First-principles data

With r2SCAN+D4, we obtain for chalcopyrite ZnSiP2 a polycrystalline shear modulus G of 60.5 GPa, a polycrystalline Young's modulus E of 150 GPa, a ν (polycrystalline) of 0.240, a second-order elastic constant C11 of 152 GPa, a second-order elastic constant C12 of 64.9 GPa and a second-order elastic constant C13 of 70.4 GPa. Calculations on Sr(NO3)2 (Pa-3) with PBEsol yield a polycrystalline shear modulus G of 13.4 GPa, a polycrystalline Young's modulus E of 35.5 GPa, a ν (polycrystalline) of 0.330, a second-order elastic constant C11 of 46.0 GPa, a second-order elastic constant C12 of 29.2 GPa and a second-order elastic constant C13 of 29.2 GPa. In experiments on it, the shear modulus is 11.5 GPa (293 K, Hill average of single-crystal elastic constants), the Young's modulus is 36 GPa (298 K, Hill average of single-crystal elastic constants), the Poisson's ratio is 0.302 (298 K, Hill average of single-crystal elastic constants), the C11 is 42.55 GPa (cubic, single crystal, 293 K) and the C12 is 29.21 GPa (cubic, single crystal, 293 K).